Crystal & Symmetry & System & Method & Remark & E_g at σ_max(r2SCAN) [eV] \\
\hline
LiF & Fm-3m & in shear on (110) along [1-10], other stresses relaxed & HSE06 on r2SCAN geometries & past the first instability in r2SCAN; on a coarse k-mesh that may miss the band edges & 10.51 \\